Simulation summary

DFT-r2SCAN run on a-In–Ga–Zn–O with cation ratio In:Ga:Zn = 3:2:1, O atom (bonded to 1 In and 2 Ga; 2.54 Å from the defect) at an O vacancy (charge 0; the missing O was bonded to 1 In, 1 Ga and 1 Zn; nearest metals Zn at 2.1 Å, In at 2.3 Å, Ga at 2.5 Å, Ga at 2.6 Å and Zn at 3.2 Å) (remark: not checked against measurements; a learned potential made the glass; with the core hole its sign may differ) finished: initial-state O 1s binding energy relative to the average for oxygen in the defect-free film = 0.78 eV, initial-state contribution to the O 1s binding energy shift, referenced to the same atom with no defect present = 0.15 eV
ωB97X-D3(BJ) run on gas-phase protolysis Rh(EtCp)(chd) + PH3 → Rh(PH2)(chd) + EtCpH, EtCpH: 1-ethylcyclopentadiene, chd: 1,3-cyclohexadiene finished: distance between the Rh and C atoms of the reacting bond in the first reactant = 2.21 Å, Mayer bond order of the reacting Rh-C bond in the first reactant = 1.84, Hirshfeld charge q_Rh in reactant 1 = 0.33 e, second reactant's reacting H–P bond length = 1.42 Å, BO_Mayer(H–P) of the reacting bond in reactant 2 = 0.98
RPBE//r2SCAN+rVV10 run on α-cristobalite SiO2(101) with 4.9 single silanols per nm², etch step (*O)SiF3 + HCl(g) + H2O(g) → *OH + H2O(g) + SiClF3(g) (HCl breaking the last Si-O back bond, with H2O as the proton's relay; once the site has reacted with 2 HF), 1.63 nm² cell (remark: r2SCAN+rVV10 missed its lab check on barriers; a higher saddle may lie on the way; the saddle covers only a later part of the step; the saddle may be that of another motion) finished: TS energy relative to isolated reactants = 1.15 eV
harmonic transition-state theory on RPBE//rev-vdW-DF2 run on reaction Sc(acac)2* → Sc(CH3C(O)CHC(CH2)O)(acac)* + H* on Sc/Si-terminated ScSi(010) (axes c < a < b), acac: acetylacetonate finished: log₁₀ of the forward rate constant k_f (s⁻¹) at 200 °C = 4.8, log₁₀ of the forward rate constant k_f (s⁻¹) at 300 °C = 6.3, log₁₀ of the forward rate constant k_f (s⁻¹) at 400 °C = 7.3, log10 of the backward rate constant in site⁻¹ s⁻¹ at 300 °C and unit coverages = 2.0
rev-vdW-DF2 on r2SCAN+rVV10 geometries run on Al3O3N (amorphous), reaction Al-O + NH3 → Al-NH2 + H-O of one molecule with one Al-O bond, at one 1.77 Å bond picked as typical, with the attacked Al bonded to 3 O and 1 N, and the leaving O to 3 Al at angles of 112° and 114° to the bond (remark: barely checked against measurements; a learned potential made the glass; other bonds change too; probably about 0.2 eV too low, to judge by coupled cluster on molecules; the search is unsure in glasses with a metal; the attacked bond doesn't fully break; a higher saddle may lie on the way) finished: relative TS energy ΔE_TS (w.r.t. the gas-phase reactant and guest-free glass) = 3.37 eV
PBEsol ΔSCF on r2SCAN+rVV10 geometries run on hydroxylated rutile-phase SnO2(110) with 4.7 on-top OH and 4.7 bridging OH per square nanometre, surface O atom (bonded to 2 Sn, and to In of the adsorbate; 0.7 Å below the adsorbate-free surface's top heavy atom) beside the adsorbed product of the step O-H* + InMe3 → O-InMe2* + CH4, coverage 0.78 per nm² (remark: its lab check passed, but had no case like this; the product may have lower forms) finished: O 1s binding energy (referenced to the vacuum level of the adsorbate-free surface, calibrated to one measured line) = 535.82 eV, O 1s CLS relative to the substrate component = -0.12 eV
DFT-HSE06 run on Si dangling bond (backed by three N) after H addition, near the interface of Si3N4 on the polar faces of GaN, 1.0 Å into the amorphous Si3N4 from interface 2, the N face, (000-1), of GaN against Si3N4 (remark: one site in one model; shallow levels aren't counted; a lower structure may be missing; a form with H as a separate proton is probably lower) finished: charge state with the lowest formation energy at every Fermi level in the GaN gap = 0.00 e
HSE06 on r2SCAN geometries run on non-crystalline In-Ga oxide of metal composition In:Ga = 1:5, O atom (bonded to 3 Ga; 2.46 Å from the defect) at interstitial H (charge +1; as a hydroxyl; nearest metals Ga at 2.4 Å, Ga at 2.5 Å, Ga at 2.6 Å, Ga at 3.0 Å and Ga at 3.4 Å) (remark: such values missed their lab check; a learned potential made the glass) finished: electric quadrupole coupling constant C_Q of the O-17 nucleus = 7.22 MHz
DFT-r2SCAN run on hexagonal boron nitride, V_B, net spin 2 μB at charge -1 and 1 μB at charge -2 (remark: one vibration describes it poorly; the carrier changes its orbital on the way; such barriers missed their lab check, and real ones can be far lower) finished: Marcus activation energy for hole capture by the defect in charge state -2 = 1.33 eV
DD-PBE0 on r2SCAN geometries run on an extra Rh atom in amorphous TiSi2O6, charge +2, Fermi level at mid-gap, mean over cells' lowest sites (remark: not checked against measurements; a learned potential made the glass) finished: solution energy relative to a free rhodium atom = -2.75 eV
PBEsol on HSE06 geometries run on tetragonal germanium oxide, Hg_Ge, charge -1, spin 1/2, about D2h symmetry, nucleus: O with 3 Ge at 1.87 to 1.90 Å, 4.46 Å from the atom with the most spin, mean of 8 alike finished: a_iso(¹⁷O) = -2.15 MHz, anisotropic part b of the ¹⁷O hyperfine interaction (A∥ = a_iso + 2b) = -1.97 MHz, ¹⁷O NQCC = 7.79 MHz, ∫(ρ↑ − ρ↓) dV over the atom's Voronoi cell = 0.011 electrons
ωB97X-D3(BJ) run on protonolysis reaction Hf(CH3O)4(g) + HI(g) → Hf(CH3O)3I(g) + CH3OH(g) finished: r(Hf–I) for the bond formed in the first product = 2.72 Å, Mayer bond order (MBO) of the newly formed Hf–I bond in the first product = 0.94, q_Hf (Hirshfeld, product 1) = 0.77 e, d(H–O) of the new bond in the second product = 0.96 Å, Mayer bond order of the second product's new hydrogen–oxygen bond = 0.98
PBE0-D3(BJ) on r2SCAN+rVV10 geometries run on amorphous As2Se3, reaction As-Se + HCl → As-Cl + H-Se of one molecule with one As-Se bond, at one 2.41 Å bond picked as typical, with the attacked As bonded to 3 Se, and the leaving Se to 2 As at an angle of 93° to the bond (remark: barely checked against measurements; a learned potential made the glass; probably about 0.2 eV too low, to judge by coupled cluster on molecules; the highest of 2 saddles) finished: relative TS energy ΔE_TS (w.r.t. the gas-phase reactant and guest-free glass) = 0.96 eV
ωB97X-D3(BJ) run on gas-phase reaction Ru(C2H5)Cp(CO)2 + SiCl(OSiH3)3 → Ru(C2H5)Cl(CO)2 + Si(OSiH3)3(cyclo[CHCHCHCHCH]), second reactant: a molecular model of a chloride; surface modeled: silica finished: distance between the Ru and C atoms of the reacting bond in the first reactant = 2.25 Å, Mayer bond order of the reacting Ru-C bond in the first reactant = 1.82, Hirshfeld charge q_Ru in reactant 1 = 0.33 e, second reactant's reacting Si–Cl bond length = 2.06 Å, BO_Mayer(Si–Cl) of the reacting bond in reactant 2 = 1.12, Hirshfeld charge q(Si) at the reaction centre of the second reactant = 0.57 e
HSE06 ΔSCF run on a-Al2O3/a-In3GaZn2O8 stack, Al atom (bonded to 4 O at 1.74 to 1.80 Å; 4.0 Å from the defect's centre; 4.9 Å into the amorphous Al2O3 from the interface) at an O vacancy with added H (charge +3; 4.7 Å into the amorphous Al2O3 from the interface) in a stack (remark: atoms' shifts narrowly missed their lab check; one small model of the interface; includes a wider rearrangement of the stack; atoms move off their sites; the passivant doesn't stay bonded at the defect; the frozen core made Al's shifts 12% off in test molecules) finished: core-level shift (CLS) of Al 2p from its mean binding energy inside the pristine (defect-free) amorphous Al2O3 = 1.09 eV
DD-PBE0 run on F on O's site in amorphous In-Ga-Zn oxide (In:Ga:Zn = 5:1:6), at an O site originally bonded to Zn at 1.97 Å, In at 2.05 Å, In at 2.12 Å, Zn at 2.33 Å (remark: a learned potential made the glass; not checked against measurements; one site in one model; includes a lasting rearrangement of the glass) finished: Fermi level, counted upwards from the conduction band minimum, at which the ion takes two electrons and parts into a neutral O vacancy and a distant ion (charge +1) = 0.07 eV
rev-vdW-DF2 run on elementary step HCOOH* → CHOH* + O* on EtCp-covered Ir(211) (1.6 EtCp nm⁻²), 1.82 nm² cell (remark: not checked against measurements) finished: ΔE_r (each adsorbed species calculated separately) = -0.72 eV
RPBE//r2SCAN+rVV10 run on initially bare cubic TaN(100) with 2.6 N per nm² removed and 3 Cl put in place of each, removal of one surface atom as TaCl(g), 0.77 nm² cell (remark: not checked against measurements; an upper bound; r2SCAN+rVV10's magnetism here may be an artefact; the starting surface has a lower form) finished: removal energy at the easiest site found, with any ligands taken from the surface = 6.29 eV
LDA on r2SCAN+rVV10 geometries run on short-circuited TaN(111)/Pca2_1-Hf0.5Zr0.5O2(001)/TaN(111) heterostructure with each electrode terminated by its Ta plane, 10 cation planes thick, ordered alloy, rock-salt TaN strained to fit the film, abrupt single-domain model, polarization counted from cubic fluorite (remark: not checked against measurements; an electrode reconstructed) finished: electric field in the film perpendicular to the interfaces (positive in the polarisation direction) = 3.2 MV/cm
r2SCAN ΔSCF run on amorphous SiO2 MIM capacitor with Pt(111) electrodes, mean line of the regular Si atoms 3 to 5.5 Å from the metal in the amorphous SiO2 in a stack (remark: one small model of the interface; the stack has a lower, rebuilt form; the oxide's binding energies are probably too high) finished: Si 2p XPS peak position in binding energy (E_F = 0, calibrated to one measured peak) = 102.68 eV
RPBE//rev-vdW-DF2 run on elementary step SiH2Cl2(ads) → SiHCl2(ads) + H(ads) on CO-precovered (5.7 nm⁻²) δ-Ni2Si(100) with Ni termination, indexed in the b < a < c setting, 1.05 nm² cell (remark: the layer rearranges into a higher form than its reference, and a lower one may exist) finished: E_TS − E(separately adsorbed products) = 0.04 eV, E_TS − E(gas-phase reactant) = -0.04 eV, transition-state energy relative to that on the clean surface, both referenced to the gas phase = 0.89 eV
RPBE on rescaled r2SCAN geometries run on cubic molybdenum (Im-3m), pair of substitutional nickel (replacing molybdenum) and interstitial carbon atoms, 108-site supercell, 3.59 Å apart, sharing 2 host neighbours, C beside 6 Mo (remark: not checked against measurements; the interaction reaches far, so further shells and periodic images may matter) finished: pair binding energy (positive when binding is favorable) = 0.131 eV
optB86b-vdW on r2SCAN geometries run on orthorhombic zirconium disilicide (Cmcm), vacancy-mediated Pd diffusion, on Zr's site, paired with a vacancy of Zr, axes c < a < b, rich limits set by the pure elements or spontaneous vacancies, ignoring other compounds (remark: the same calculation in r2SCAN missed its lab check; diffusion in real samples may be far faster) finished: Q with thermal equilibrium vacancies (Zr-rich limit) = 6.94 eV, Q with thermal equilibrium vacancies (Si-rich limit) = 4.93 eV
PBEsol ΔSCF on r2SCAN+rVV10 geometries run on hydroxylated anatase TiO2(001), with 4.7 terminal OH per nm², C atom (in C9H24N3Ti; bonded to 3 H and C; one of 3 alike) of the adsorbed product of the step O-H* + Ti(NEtMe)4 → O-Ti(NEtMe)3* + HNEtMe, coverage 0.78 per nm² (remark: its lab check passed, but had no case like this; the real surface's full reconstruction is left out; the product may have lower forms) finished: C 1s binding energy (referenced to the vacuum level of the adsorbate-free surface, calibrated to one measured line) = 289.81 eV
RPBE on rescaled r2SCAN geometries run on one bromine atom introduced into the amorphous Ti42Si8N50 structure, mean over cells, without zero-point energy (remark: not checked against measurements; an unconverged hop may be higher; leaves out a cell with no converged saddle; for H in metallic glasses such barriers are mostly above the measured ones; a learned potential made the glass) finished: energy barrier to permeation per permeating atom measured from gas-phase Br2 = 4.10 eV
DFT-r2SCAN run on Zr solute at the Σ5(310)[001] STGB in fcc Al, one solute atom per 1.01 nm² (remark: only its sign was checked against measurements; may depend on the cell's size) finished: ΔW_sep per solute atom (Rice-Wang), solute at the most stable site of either fracture surface, negative for embrittlement = 0.88 eV, change in work of separation per area, solute in the most favourable surface site on either side of the fracture = 0.14 J m⁻²
DFT-PBEsol run on Σ35 (513)[11-2] symmetric tilt grain boundary in fcc Cu, pulled along its normal at 0 K with the lateral lattice held, 40-site bicrystal 4.4 Å across at its narrowest with boundaries 12 Å apart, 450 eV cutoff (remark: not checked against measurements; a rearranged structure's, as its atoms slid first; usually a few % past an instability) finished: ideal tensile strength (ITS, max. normal stress) = 19.8 GPa
HSE06 ΔSCF on r2SCAN+rVV10 geometries run on bare (0001)-oriented β-Si3N4 surface, C atom (in C5H5; bonded to H and 2 C, and to Si of the surface) of reacted MgCp2 (split into C5H5Mg (on N and Si) and C5H5 (on Si)), coverage 0.67 per nm² (remark: its lab check passed, but had no case like this; the surface is metastable, as it has a lower form; other products may be lower) finished: C 1s binding energy (referenced to the vacuum level of the adsorbate-free surface, calibrated to one measured line) = 289.56 eV
DFT-r2SCAN run on amorphous In-Ga oxide (In:Ga = 1:1), O atom (bonded to 2 In and 1 Ga; 2.95 Å from the defect) at an O vacancy holding one H (charge +1; as H on metal; the missing O was bonded to 3 Ga; nearest metals Ga at 1.7 Å, Ga at 2.0 Å, Ga at 2.3 Å, Ga at 3.3 Å and In at 3.5 Å) (remark: not checked against measurements; a learned potential made the glass; without the cell's charged background, about 0.2 eV higher per unit of positive charge; with the core hole its sign may differ) finished: initial-state O 1s binding energy relative to the average for oxygen in the defect-free film = -0.06 eV, initial-state contribution to the O 1s binding energy shift, referenced to the same atom with no defect present = 0.01 eV
DFT-r2SCAN run on monoclinic gallia, P_O, on the O site with 3 Ga neighbours at a mean 1.91 Å, net spin 1 μB at charge +2 and 0 μB at charge +1, in a metastable form at charge +1 (remark: one charge is never the lowest (negative U); the host also self-traps holes; such barriers missed their lab check, and real ones can be far lower) finished: ΔE_b for hole capture, q = +1 (classical, from potential energy curves along the configuration coordinate) = 0.03 eV, Marcus activation energy for hole capture by the defect in charge state +1 = 0.02 eV
DFT-HSE06 run on zircon (ZrSiO4), V_O–N_O pair, charge 0, spin 1/2, about Cs symmetry, nucleus: Zr with 6 O at 2.07 to 2.27 Å and 1 N at 2.12 Å, 3.06 Å from the atom with the most spin (remark: this charge is never the stable one; the isotropic part is numerically unsure by about 3 MHz; the isotropic part lacks core polarization) finished: isotropic ⁹¹Zr HFCC = 13.0 MHz
RPBE on r2SCAN geometries run on cubic aluminium arsenide (F-43m), Al primary knock-on atom (PKA), bonded to 4 As, 144-atom cell at 0 K, kicked along [0.27 -0.77 1], 48° from pointing at a bonded neighbour, on a line that passes 1.0 Å from the Al atom 3.9 Å ahead, one trajectory after a recoil of 10.9 eV (remark: not checked against measurements) finished: total formation energy of the relaxed residual defects = 4.70 eV